[r2SCAN+SOC] Hf2TaSe6 (C2/m) (remark: doubtful: it includes the strain energy of another functional's geometry): enthalpy of formation = -1.30 eV/atom
[SevenNet-0 (machine-learned potential)] TaCr3S8 (R-3m), neutral S vacancy (next to 3 Cr), 24-atom cell, from the pure elements: E_f = 0.75 eV
[DFT-PBEsol] MnIr3 (Pm-3m), neutral Mn-on-Ir antisite, 32-atom cell (remark: doubtful): mean radial displacement of the defect's first coordination shell (positive outward) = -0.025 Å, largest displacement of a host atom = 0.038 Å
[PET-OMat-S (machine-learned potential)] TiPt2Al4 (R-3m): lowest ω_opt(Γ) (< 0 if imaginary) = 80.10 cm^-1